Simulation summary

| compound | system | method | remark | initial-state ΔBE(O 1s) vs. the O mean in the defect-free film [eV] | O 1s binding energy shift without final-state effects, relative to the same atom in the absence of the defect [eV] |
|---|---|---|---|---|---|
| amorphous Ga-Zn oxide (Ga:Zn = 1:1) | O atom (bonded to 1 Ga and 3 Zn; to 1 Ga and 2 Zn without the defect; 2.68 Å from the defect) at an O vacancy holding one H (charge -1; as H on metal; the missing O was bonded to 2 Ga and 1 Zn; nearest metals Ga at 1.9 Å, Zn at 1.9 Å, Ga at 2.4 Å, Zn at 3.2 Å and Ga at 3.3 Å) | r²SCAN | not checked against measurements; a learned potential made the glass; metals trap two of the electrons, and in HSE06 such forms are almost never as stable as charge +1; without the cell's charged background, about 0.2 eV higher per unit of positive charge; with the core hole its sign may differ | -0.24 | 0.04 |
| InGaZnO4 in the amorphous phase | O atom (bonded to 3 In and 1 Ga; 2.75 Å from the defect) at an O vacancy holding one H (charge -1; as H on metal; the missing O was bonded to 3 In and 1 Ga; nearest metals In at 2.1 Å, In at 2.3 Å, Ga at 2.4 Å, In at 2.6 Å and Ga at 3.7 Å) | r²SCAN | not checked against measurements; a learned potential made the glass; metals trap two of the electrons, and in HSE06 such forms are almost never as stable as charge +1; without the cell's charged background, about 0.2 eV higher per unit of positive charge; with the core hole its sign may differ | -0.21 | -0.03 |
| amorphous multicomponent oxide with In, Ga and Zn cations in a mole ratio of 2:1:1 | O atom (bonded to 2 In and 1 Ga; 2.81 Å from the defect) at interstitial H (charge +1; as a hydroxyl; nearest metals Ga at 2.4 Å, In at 2.7 Å, In at 2.8 Å, Ga at 2.9 Å and Zn at 3.0 Å) | r²SCAN | not checked against measurements; a learned potential made the glass; without the cell's charged background, about 0.2 eV higher per unit of positive charge; with the core hole its sign may differ | -0.08 | 0.13 |
| amorphous In-Ga oxide (In:Ga = 1:1) | O atom (bonded to 1 In and 2 Ga; 3.79 Å from the defect) at interstitial H (charge -1; as a hydroxyl; nearest metals Ga at 2.5 Å, In at 2.7 Å, Ga at 2.8 Å, In at 3.1 Å and Ga at 3.3 Å) | r²SCAN | not checked against measurements; a learned potential made the glass; it may ionize in a larger cell; metals trap two of the electrons, and in HSE06 such forms are almost never as stable as charge +1; includes a lasting rearrangement of the glass; without the cell's charged background, about 0.2 eV higher per unit of positive charge; with the core hole its sign may differ | 0.24 | 0.05 |
| amorphous In-Ga-Zn oxide (In:Ga:Zn = 2:1:3) | O atom (bonded to 1 In, 1 Ga and 1 Zn; 2.49 Å from the defect) at interstitial H (charge -1; as H on metal; nearest metals Ga at 1.7 Å, Zn at 2.0 Å, Zn at 2.4 Å, Zn at 2.8 Å and Zn at 3.2 Å) | r²SCAN | not checked against measurements; a learned potential made the glass; usually not the lowest form at this charge; without the cell's charged background, about 0.2 eV higher per unit of positive charge; with the core hole its sign may differ | -0.09 | -0.28 |
| amorphous In-Ga-Zn oxide (In:Ga:Zn = 1:2:1) | O atom (bonded to 2 Ga and 1 Zn; 2.52 Å from the defect) at interstitial H (charge -1; as H on metal; nearest metals Ga at 1.7 Å, Zn at 1.7 Å, Ga at 2.5 Å, Zn at 2.7 Å and Ga at 3.0 Å) | r²SCAN | not checked against measurements; a learned potential made the glass; usually not the lowest form at this charge; includes a lasting rearrangement of the glass; without the cell's charged background, about 0.2 eV higher per unit of positive charge; with the core hole its sign may differ | 0.18 | 0.11 |
| amorphous In-Ga-Zn oxide (In:Ga:Zn = 1:3:2) | O atom (bonded to 2 Ga and 1 Zn; 3.87 Å from the defect) at interstitial H (charge -1; as a hydroxyl; nearest metals Ga at 2.4 Å, In at 2.7 Å, In at 2.8 Å, Ga at 3.1 Å and Zn at 3.4 Å) | r²SCAN | not checked against measurements; a learned potential made the glass; metals trap two of the electrons, and in HSE06 such forms are almost never as stable as charge +1; without the cell's charged background, about 0.2 eV higher per unit of positive charge; with the core hole its sign may differ | 0.37 | -0.18 |
| amorphous multicomponent oxide with In, Ga and Zn cations in a mole ratio of 4:1:1 | O atom (bonded to 1 In, 1 Ga and 1 Zn; 3.31 Å from the defect) at an O vacancy (charge +2; the missing O was bonded to 3 In and 1 Ga; nearest metals Ga at 1.6 Å, In at 2.1 Å, In at 2.5 Å, In at 2.8 Å and In at 3.3 Å) | r²SCAN | not checked against measurements; a learned potential made the glass; without the cell's charged background, about 0.2 eV higher per unit of positive charge; with the core hole its sign may differ | 0.04 | -0.11 |